LDA predicts that HfTiB4 (space group P6/mmm) (1 + 1 superlattice) has a cell volume per atom of 8.9 Å3/atom.

PBE0 predicts that monoclinic NbAg2LiSe3S (space group Cm) has a maximum zone-centre phonon frequency ω_max of the modelled cell of 430.5 1/cm and an energy relative to the composition-weighted average of LiAg2NbSe4 and LiAg2NbS4 in their P-42m forms of -1.597 meV atom⁻¹.

PET-MAD-S 1.6+D3(BJ) (machine-learned potential) gives rhombohedral strontium hexafluorogermanate (SrGeF6) (space group R-3m) an elastic constant C44 of 28.47 GPa, a Poisson's ratio (Voigt–Reuss–Hill average) of 0.320, a v_L (polycrystal) of 4.809 km s⁻¹, a speed of sound (shear waves, polycrystal) of 2.474 km s⁻¹ and a Debye temperature Θ_D from the average sound velocity of 357.5 K.

PBEsol gives orthorhombic OsV5 (space group Cmmm) (remark: without LO-TO splitting) a highest-frequency Γ mode without LO–TO splitting of 317 1/cm.